Mg2ZnAl3Sb3Te3 (space group Cm, No. 8) / PBEsol / one-third of the trace of the high-frequency dielectric tensor 9.289 / long-wavelength index of refraction (isotropic average) 3.048
Ta2Nb3CN4 (space group P-6m2, No. 187), molybdenum-for-niobium substitution (Mo_{Nb}) (site 2 of 2), site fraction 1/12 / r2SCAN / a 2.962 angstrom / cell length c 14.36 angstrom / average nearest-neighbor distance at the 6-coordinate dopant site 2.208 angstrom / relative variation of the volume per atom -0.383 %
Ba4PtAg2 (110) (space group C2/m, No. 12), d_slab = 9.0 Å / optB88-vdW / electron work function 2.58 eV
Pd5Ge (space group C2/m), (110) surface, 8.9 Å film / HSE06 / electron work function 4.93 eV